First-principles data

1. gas-phase dissociative electron attachment e⁻ + ZrCpCl2 → ZrCpCl⁻ + Cl: ωB97M-V//ωB97X-D3(BJ) (remark: not checked against measurements; a ground state's spin is unsure) minimum energy thermochemically required for the reaction at 0 K 4.49 eV
2. appearance of O⁺ from gaseous BO(OH) under electron impact (co-products: B(OH) + 2 e⁻): B2GP-PLYP-D3(BJ)//ωB97X-D3(BJ) (remark: not checked against measurements) minimum energy thermochemically required for the reaction at 0 K 21.37 eV